| Formula | Space group | System | Method | Remark | Result |
|---|---|---|---|---|---|
| scandium titanium nitride (ScTi5N6) | C2/m | substitutional S on the N site (S(N)) (site 2 of 2), 1 out of 24 | HSE06 | - | DOS near E_F (about ±0.4 eV) 0.294 states/eV per atom |
| ZrCr2Al4 | I4/mmm | - | MS1 | doubtful: the cells may differ in a second way, such as a distortion that only some of them made, so their differences needn't come from the stated change | DOS near E_F (about ±0.4 eV) 0.671 states/eV per atom |
| tantalum selenide (TaSe4) | C2/c | neutral Ar in an interstitial position (Ar(i)), 30-atom supercell | PBEsol | - | DOS near E_F (about ±0.4 eV) 0.255 states/eV per atom |
| ytterbium indium carbide (Yb3InC) | Pm-3m | - | r2SCAN | doubtful | DOS near E_F (about ±0.4 eV) 5.191 states/eV per atom |
| TiNi12 | I4/mmm | - | PBEsol | - | DOS near E_F (about ±0.4 eV) 1.598 states/eV per atom; electron spin polarization in an energy window around E_F -38.87 %; maximum local spin moment 0.478 Bohr magnetons |
| Sc6SbS4 | P21/m | substitutional Pb on the Sb site (Pb(Sb)), 1 out of 4 | N12 | - | DOS near E_F (about ±0.4 eV) 0.659 states/eV per atom |
| manganese copper cobalt selenide (Mn2CuCoSe4) | P-42m | - | WC | doubtful | DOS near E_F (about ±0.4 eV) 0.586 states/eV per atom; electron spin polarization in an energy window around E_F 53.27 %; maximum local spin moment 3.450 Bohr magnetons; magnetocrystalline anisotropy energy (MAE, easy axis positive) 0.082 meV atom⁻¹; K_u 0.622 MJ/m³; element-resolved orbital moment for the most magnetic element 0.020 Bohr magnetons |
| strontium copper silicide (SrCuSi3) | I4mm | neutral missing Cu atom (V(Cu)), 25-atom supercell | r2SCAN | - | DOS near E_F (about ±0.4 eV) 0.255 states/eV per atom |